Compound & Case & Functional & Remark & Infrared intensity per cell, sum of the two in-plane polarizations [km/mol] \\
\hline
alpha-cristobalite SiO2 (101) surface carrying 4.9 × 10¹⁴ single silanols/cm² & band of the bend of OH bonded to Si (mixed with the Si-O stretch of OH bonded to Si; motion of the slab's own bonds; the higher in wavenumber of 2 such; one mode per cell) at the reacting site before the step O-SiMe3* + [AlMe2(OiPr)]2 → O-Al2Me3(OiPr)2* + SiMe4 (earlier: SiMe3(NMe2) binds at O-H and loses NMe2 as HNMe2), 1.6 nm² supercell & PBEsol & not checked against measurements; rough, from few k-points & 15 \\